First-principles data

B6P5N [P31m] was studied in DFT (r2SCAN), where its ⟨ε∞⟩ equals 8.495 and its static refractive index n(0) averaged over directions equals 2.914.

The Al_{Ge} defect (site 2 of 2) in HfZrGe2O8 [I-4] (1 in every 4 substituted) was studied in DFT-PBE, where its unit cell dimension a equals 4.906 Å, its lattice parameter c equals 10.60 Å, its average distance from the dopant site to its 4 nearest neighbors equals 1.813 Å and its volumetric strain based on volume per atom equals -0.222 %.

Within DFT (r2SCAN), Sn2Si5C5 [Cm] is found to have a V/N of 18.3 Å³/atom.

The (11-20) surface plane of CdZn2O3 [P3m1] (film thickness 8.4 Å) was studied in PBEsol+D3, where its CBM depth below vacuum equals 4.75 eV.